DFT results

Calculations on monoclinic AlNiO2 [P21/m] with r2SCAN+U yield a shear modulus of elasticity of 90 GPa and a Young's modulus of 232 GPa.

Calculations on rhombohedral CaMgO4 [R-3] with r2SCAN+rVV10 yield a shear modulus of elasticity of 52 GPa and a Young's modulus of 135 GPa.

With r2SCAN, we obtain for tetragonal NiCoGe4 [P4/mmm] a shear modulus of elasticity of 47 GPa and a Young's modulus of 127 GPa.

Calculations on trigonal Sr2Al2TiGeO12B2 [P-3] with r2SCAN yield a shear modulus of elasticity of 51.6 GPa and a Young's modulus of 135 GPa.

Calculations on monoclinic AlBO3 [C2/c] with r2SCAN yield a shear modulus of elasticity of 191 GPa and a Young's modulus of 461 GPa.

With r2SCAN+U+rVV10, we obtain for orthorhombic AlCu2O3 [Pmmn] a shear modulus of elasticity of 53 GPa and a Young's modulus of 139 GPa.

Calculations on tetragonal BaGe2As2 [P42mc] with r2SCAN yield a shear modulus of elasticity of 31 GPa and a Young's modulus of 78 GPa.

With r2SCAN, we obtain for Zr3TiNb2N [Fd-3m] a shear modulus of elasticity of 55 GPa and a Young's modulus of 146 GPa.

With r2SCAN+U, we obtain for double perovskite MnNiBi2O6 [P21/c] a shear modulus of elasticity of 69 GPa and a Young's modulus of 177 GPa.

Calculations on SrFe2O4 [P21] with r2SCAN yield a shear modulus of elasticity of 31 GPa and a Young's modulus of 80 GPa.

With r2SCAN, we obtain for hexagonal PbMg2N [P63/mmc] a shear modulus of elasticity of 25 GPa and a Young's modulus of 67 GPa.

With r2SCAN+U, we obtain for rhombohedral FeZr2P3O12 [R-3c] a shear modulus of elasticity of 40 GPa and a Young's modulus of 108 GPa.